Calculated properties

r²SCAN predicts that a Ga atom (bonded to 4 O; 3.24 Å from the defect) at interstitial H (charge -1; as H on metal; nearest metals In at 1.7 Å, In at 3.0 Å, Ga at 3.2 Å, In at 3.3 Å and Zn at 3.6 Å) in amorphous InGaZnO4 of low density (4.75 g/cm³) (remark: such values missed their lab check; a learned potential made the glass; usually not the lowest form at this charge) has a ⁷¹Ga NMR quadrupolar coupling parameter C_Q of -15.0 MHz and a quadrupolar asymmetry parameter ηQ of 0.85.